DFT results

rSCAN gives ordered Mo0.5W0.5Se3 in Amm2 (remark: doubtful: it includes the strain energy of another functional's geometry) a mixing enthalpy with respect to Cmcm MoSe3 and Cmcm WSe3 of 1.965 meV/atom.